Crystal; Space group; Functional; Average volume per atom [Å³ per atom]
CsMg₃CdP₃; Pmm2, #25; PET-OMat-S (machine-learned potential); 25.9